Calculated properties

| Formula | Symmetry | System | Theory | Remark | Result |
|---|---|---|---|---|---|
| trisilylamine adsorbed on bare In0.5Ga0.5As(110) | - | coverage 0.69 per nm², intact | rev-vdW-DF2//r2SCAN+rVV10 | the same calculation in r2SCAN+rVV10 missed its lab check; the alloy is an ordered stand-in | binding energy to the surface (negative if bound) -0.65 eV |
| protonolysis reaction W(CH$_{3}$)$_{6}$(g) + N$_{2}$H$_{4}$(g) → W(NH$_{2}$NH)(CH$_{3}$)$_{5}$(g) + CH$_{4}$(g) | - | - | transition-state theory with Eckart tunneling on PW6B95-D3(BJ)//ωB97X-D3(BJ) | the same calculation in ωB97M-V missed its lab check on rates | log10 of the high-pressure-limit rate constant (cm³ molecule⁻¹ s⁻¹) at 100 °C -23.9; log10 of the high-pressure-limit rate constant (cm³ molecule⁻¹ s⁻¹) at 200 °C -22.4; log10 of the high-pressure-limit rate constant (cm³ molecule⁻¹ s⁻¹) at 300 °C -21.3; log10 of the high-pressure-limit rate constant (cm³ molecule⁻¹ s⁻¹) at 400 °C -20.4 |
| Si(100)-(2×1) passivated with one F per dimer atom (two per dimer) | - | etch step (*O)2(*SiF)SiF + F(g) → (*O)2SiF2 + *SiF• (F• breaking the Si-Si dimer bond; O inserted in two of its back bonds), cell area 1.18 nm² | rev-vdW-DF2//r2SCAN+rVV10 | not checked against measurements | reaction energy from the separated reactants to the product -4.50 eV |
| 2D MoS$_{2}$ (one monolayer thick) after uptake of 5.7 F atoms per nm² | - | removal of one surface atom as S2F(g), cell area 1.40 nm² | r2SCAN+rVV10 | not checked against measurements; a rebuilt layer, which a real surface needn't reach; an upper bound; its electronic state is in doubt | lowest removal energy found among the sites, with any ligands supplied by the surface 0.08 eV |
| hafnon (HfSiO$_{4}$) | - | (F$_{\mathrm{O}}$–La$_{\mathrm{Hf}}$) defect complex, charge 0, atom: Hf with 7 O at 2.06 to 2.34 Å and 1 F at 2.43 Å, 2.4 Å from the defect | r2SCAN meta-GGA | - | ground-state q$_{Bader}$(Hf) 2.73 e; Bader charge difference Δq of Hf (defective minus pristine crystal) -0.01 e |
| amorphous multicomponent oxide with In, Ga and Zn cations in a mole ratio of 2:3:1 | - | O atom (bonded to 2 In and 1 Ga; to 1 In, 1 Ga and 1 Zn without the defect; 2.71 Å from the defect) at an O vacancy holding one H (charge +1; as H on metal; the missing O was bonded to 3 In; nearest metals In at 2.0 Å, In at 2.1 Å, In at 2.4 Å, Ga at 3.1 Å and Zn at 3.3 Å) | r2SCAN meta-GGA | not checked against measurements; a learned potential made the glass; without the cell's charged background, about 0.2 eV higher per unit of positive charge; with the core hole its sign may differ | O 1s binding energy shift in the initial-state approximation, relative to the O mean in the pristine film 0.11 eV; O 1s binding energy shift without final-state effects, relative to the same atom in the absence of the defect 0.24 eV |
| regular Ge-Ge bond with added H and F near the interface of GeO2 on Ge(001) | - | z = 1.1 Å into Ge, with z = 0 at interface 1 | HISS | one site in one model; shallow levels aren't counted | most stable charge state over the full Ge bandgap 0.00 e |
| Si$_{2}$Cl$_{6}$–MoSi$_{2}$(110) adsorption system (tetragonal substrate, molybdenum/silicon surface termination) | - | - | rev-vdW-DF2 | - | d(Cl_ads–Mo_surf), shortest 2.58 Å; d(Si_ads–Mo_surf), shortest 2.58 Å; shortest Si(adsorbate)–Si(surface) bond length 2.91 Å; maximum Cl–Si bond distance in the adsorbate 2.44 Å; length of the Si–Si bond in the adsorbed state 2.40 Å |
| bilayer of PtSSe (Se-Pt-S from the bottom) on H-MoTe2 midway between AbA BaC and AbA CbA stacking | - | stacking listed bottom to top, anions in uppercase, layers strained to a common in-plane lattice constant | optB86b-vdW | not checked against measurements; sensitive to the choice of valence shells | energy relative to AbA BaC stacking 27.43 meV per unit cell; van der Waals gap (distance between facing atomic planes) 3.391 Å |
| interstitial O near the interface of SiO2 on Si0.5Ge0.5(001) strained to Si | - | 3.7 Å into the amorphous SiO2 from interface 2, bonded to 1 O + 1 Si at charge 0, bonded to 2 Si at charge -2, Fermi level at the VBM of Si0.5Ge0.5, against O2 molecules | HISS | one site in one model; not converged with the cell's size; its depth differs with its charge; not checked against measurements | formation energy (q = -2) 1.10 eV |
| diamond(111) surface with a full monolayer of H, one per top C atom | - | etch step (*C)3CH + HCl(g) → (*C)3CCl + H2(g) (HCl replacing H), in-plane cell area of 0.88 nm² | HSE06-D3(BJ)//r2SCAN+rVV10 with a ωB97M-V cluster correction | r2SCAN+rVV10 missed its lab check on barriers; the saddle may be that of another motion | barrier height ΔE‡ above the adsorbed pre-reaction complex 3.23 eV; saddle-point energy relative to the separated-reactant asymptote 3.09 eV; backward activation energy E$_{a}$,b (adsorbed products as reference) 2.50 eV; ΔE$_{overall}$ (maximum of later-state minus earlier-state energy, incl. desorption) 3.23 eV |
| cubic ordered Ga$_{0.75}$Al$_{0.25}$P | P$\bar{4}$3m | Sb$_{\mathrm{Al}}$, chemically ordered alloy | DD-RSH-CAM | - | emission linewidth at 300 K for hole capture by the +1 charge state 0.30 eV |
| hexagonal Re | P6$_{3}$/mmc | free-standing 0.97 nm diameter [2-1-10] nanowire, 14 atoms per unit cell, T = 300 K, transport along the wire axis | r2SCAN meta-GGA | not checked against measurements | ballistic conductance 13.1 G₀; area-normalized ballistic conductance 1.36 ×10¹⁵ S/m²; ballistic conductance per unit area normalised by its bulk value 1.22; σ/σ$_{bulk}$ in the constant relaxation time approximation with τ = τ$_{bulk}$ 1.11 |
| tetragonal α-cristobalite SiO$_{2}$(101) with single silanols (4.9 per square nanometre) and 4.9 added HCl per square nanometre | - | one impact of a neutral 25 eV Ar atom, normal incidence, aimed 0.1 Å from the highest Si atom, on a line passing 1.42 Å from Cl 2.3 Å above the top and 0.07 Å from H 0.8 Å above the top, slab at 0 K, depth measured below the host's highest atom, negative above it | r2SCAN molecular dynamics | the total energy wasn't well conserved; one trajectory, not a mean | ΔPE at 484.3 fs 3.99 eV |
| zinc-blende phase of Al$_{0.67}$Sc$_{0.33}$N in which silicon substitutes for 2.08% of the cations and carbon for 2.08% of the anions | - | fully relaxed, single Al$_{31}$Sc$_{16}$SiCN$_{47}$ SQS | DFT-LDA | not checked against measurements | a-axis lattice constant 4.495 Å |
| gaseous TiCp(OMe)2 | - | name: (cyclopentadienyl)dimethoxotitanium | G0W0@ωB97X-D3(BJ)//ωB97X-D3(BJ) | not checked against measurements | IE of occupied level 7, numbered from the top with degenerate levels merged 13.3 eV; IE of occupied level 8, numbered from the top with degenerate levels merged 13.5 eV; IE of occupied level 9, numbered from the top with degenerate levels merged 13.9 eV; IE of occupied level 10, numbered from the top with degenerate levels merged 14.9 eV; IE of occupied level 11, numbered from the top with degenerate levels merged 14.9 eV; IE of occupied level 12, numbered from the top with degenerate levels merged 15.0 eV |
| orthorhombic molybdenum nitride (MoN) | Pnma | dissolved Zn, Δμ$_{i}$ ≤ 0 and vacancy E$_{f}$ ≥ 0 as the only bounds on the rich limits, no limits from other compounds | optB86b-vdW on r2SCAN geometries | the same calculation in r2SCAN missed its lab check; the perfect host can distort, which makes this less sure; this route is in doubt | activation energy for Mo-vacancy-mediated diffusion at equilibrium under Mo-rich conditions, referenced to the most stable site 3.98 eV; equilibrium E$_{a}$ for Mo-vacancy-assisted diffusion from the ground-state site, N-rich 2.91 eV |
| Ni(CO)$_{4}$* → Ni(CO)$_{3}$* + CO* over NiSi(111) terminated by Ni and Si, Cl precoverage 5.2 nm⁻² | - | A = 1.16 nm² | harmonic transition-state theory on RPBE//rev-vdW-DF2 | the barrier may be far too high, as the path may not begin at the reactant's lowest pose; the layer rearranges into a higher form than its reference, and a lower one may exist; the search may have missed a lower arrangement of the layer; the barrier may be far too high, as the top wasn't joined to the reactant; no saddle, as the path falls straight to the products; may be too fast, as any rise to the separated fragments isn't counted | log10(s$_{r}$) at 300 °C, with s$_{r}$ the reactive sticking coefficient without blocking by the layer -25.2 |
| the reaction Si3H8* → SiH3SiH2SiH2* + H* on Co/Si-terminated CoSi(100) precovered with 3.4 CO per nm² | - | 1.17 nm² cell | r2SCAN+rVV10//rev-vdW-DF2 | the same calculation in rev-vdW-DF2 missed its lab check on clean surfaces' barriers; it may split as it lands; the slab's lower magnetic state isn't used | activation barrier relative to the adsorbed reactant 0.21 eV |
| Sn_Ga near the interface of an a-SiO$_{2}$ layer on a-InGaZnO$_{4}$ (model #2) | - | 4.8 Å into the amorphous InGaZnO4 from interface 1, at a site bonded to 5 O, Fermi level at the VBM of amorphous InGaZnO4, against grey Sn and α-Ga | HSE06 hybrid DFT | one site in one model; a hybrid's energy for a metal is a doubtful reference; not checked against measurements | formation energy (q = +1) -1.24 eV |
| SiHI$_{2}$(ads) → SiI$_{2}$(ads) + H(ads) on Mo$_{3}$Si(110) (Si termination, F precoverage 14.8 nm⁻²) | - | A = 1.35 nm² | optB88-vdW//rev-vdW-DF2 | not checked against measurements; the surface itself rearranges; the layer rearranges into a higher form than its reference, and a lower one may exist; the layer rearranges into a lower form than its reference; the layer has a lower arrangement that the search missed; may include a further rebuilding of the surface | reaction energy for separately adsorbed reactants and products -0.36 eV |
| reaction Pt(CH3)2(CO)2* → Pt(CH3)2(CO)* + CO* on Si-terminated PtSi(011) (axes b < a < c) precovered with 3.8 CH3 per nm² | - | A = 1.58 nm² | harmonic transition-state theory on rev-vdW-DF2 | this method missed its lab check on clean surfaces' barriers; may be too fast, as any rise to the separated fragments isn't counted | log10(k$_{f}$/s⁻¹) at 200 °C 11.2; log10(k$_{f}$/s⁻¹) at 300 °C 11.7; log10(k$_{f}$/s⁻¹) at 400 °C 11.9; log10(s$_{r}$) at 300 °C, with s$_{r}$ the reactive sticking coefficient without blocking by the layer 0.0 |
| otherwise adsorbate-free Si$_{0.5}$Ge$_{0.5}$(001) 2×1 surface, epitaxially strained to Si (−2.0%) | - | reaction BCl* → B* + Cl* (decomposition of an adsorbed fragment; the group's Cl moves to a surface Ge atom that is bonded to its site) bridging neighbouring atoms of two dimers in one row (Si and Si), surface supercell of 2.36 nm² | HSE06-D3(BJ)//r2SCAN+rVV10 | r2SCAN+rVV10 missed its lab check on barriers; a state with two lone dangling bonds may have a lower, spin-polarized form; one random arrangement of the alloy; the reference surface relaxed to a lower form | forward activation energy 1.51 eV; reverse reaction barrier 0.94 eV |
| wurtzite InN | - | Y$_{\mathrm{In}}$, uncharged defects, concentration 1×10^20 cm^-3 | HSE06 (partly with r2SCAN force constants) + T-matrix and Boltzmann transport | the same calculation in r2SCAN missed its lab check | mean phonon-defect scattering rate τ⁻¹ at a frequency of 0.5 THz 0.015 ns⁻¹; mean phonon-defect scattering rate τ⁻¹ at a frequency of 1 THz 0.22 ns⁻¹; mean phonon-defect scattering rate τ⁻¹ at a frequency of 1.5 THz 1.0 ns⁻¹; mean phonon-defect scattering rate τ⁻¹ at a frequency of 2 THz 3.1 ns⁻¹; mean phonon-defect scattering rate τ⁻¹ at a frequency of 3 THz 9.6 ns⁻¹; mean phonon-defect scattering rate τ⁻¹ at a frequency of 4 THz 11 ns⁻¹ |
| hydroxylated monoclinic HfO2(-111), with 2.3 terminal OH and 2.3 bridging OH per nm² | - | reacted Ta(NtBu)(NEt2)3 (turned into C16H40N4Ta (with H from the slab, on O)), coverage 0.57 per nm² | r2SCAN on r2SCAN+rVV10 geometries | other products may be lower | vacuum level (VL) shift due to the adsorbate, referenced to the adsorbate-free surface -0.52 eV |
| reactant complex of the gas-phase protolysis ScCp2Cl + CH3OH → Sc(CH3O)Cp2 + HCl | - | calculated as a singlet | ωB97X-D3(BJ) | - | d(Sc–Cl) for the bond broken by the reaction 2.45 Å; Mayer bond order of the reaction's scissile Sc–Cl bond 0.88; d(H–O) for the bond broken by the reaction 0.97 Å; Mayer bond order of the reaction's scissile H–O bond 0.89; Sc–O separation for the bond created by the reaction 2.28 Å; Sc–O Mayer BO (bond made in the reaction) 0.33 |
| one additional Cl atom incorporated in an amorphous Al$_{60}$Ti$_{40}$ matrix | - | in one cell, at the highest saddle of the easiest endless path, with nearby atoms Ti 2.26, Al 2.29, Ti 2.33, Ti 2.34 Å away, without zero-point energy | r2SCAN meta-GGA | not checked against measurements; a most stable site has a host atom moved to another place, and a lower one may have been missed; for H in metallic glasses such barriers are mostly above the measured ones; a learned potential made the glass | diffusion energy barrier 1.89 eV |
| amorphous InGaO_x (In/Ga = 1/5) | - | O atom (bonded to 4 Ga at 1.88 to 2.17 Å), defect-free, melt-quenched sample 5 | HSE06 on r2SCAN geometries | such values missed their lab check; a learned potential made the glass | ¹⁷O QCC (C_Q) -2.13 MHz |
| gaseous Mo(CH3O)F4 | - | - | ωB97X-D3(BJ) | - | net dipole moment 2.79 D |
| Rh-on-Rh(100) thermal ALD, MeCpRh(CHD) pulse then H$_{2}$O pulse | - | doses: 10 Pa for 2 s then 100 Pa for 10 s, with 5 s purges, chd: 1,3-cyclohexadiene | a mean-field microkinetic model on optB88-vdW//rev-vdW-DF2 (worse than guessing on published processes) | this model missed its lab check; the model has no sink for the precursor's carbon, so any that stays limits growth; saturation is unsure, as dense layers rebuild the surface | ALD window lower temperature limit, 50–400 °C scan 225 °C |
| SiH$_{3}$N(C(CH$_{3}$)(NCH$_{3}$))(CH$_{3}$) on CoSi$_{2}$(110) with mixed Co–Si termination | - | - | detailed balance with unit sticking on r2SCAN+rVV10//rev-vdW-DF2 | the same calculation in rev-vdW-DF2 missed its lab check on binding energies; some starts fell apart, so it may be short-lived | log10 k$_{des}$(200 °C) in s⁻¹ 7.6; log10 k$_{des}$(300 °C) in s⁻¹ 9.7; log10 k$_{des}$(400 °C) in s⁻¹ 11.2 |
| H$_{2}$ adsorbed on the clean Ni(111) surface | - | molecularly adsorbed at 1.20 per nm² | r2SCAN+rVV10 | partly dissociated, with a bond stretched by over 18%; at best metastable, as a reacted form is lower in r2SCAN+rVV10 | length of the shortest adsorbate-to-surface H-Ni bond 1.58 Å; largest change in H-H bond length on adsorption 0.136 Å |